{"formula": "iridium germanide Ir2Ge5", "sg": "C2/c, No. 15", "xc": "DFT (r2SCAN)", "ρ_calc [g/cm³]": 10.50, "E_hull (compound itself excluded from the hull) [meV/atom]": 80, "cohesive energy [eV atom⁻¹]": 4.95, "N(EF) [per eV per atom]": 0.31}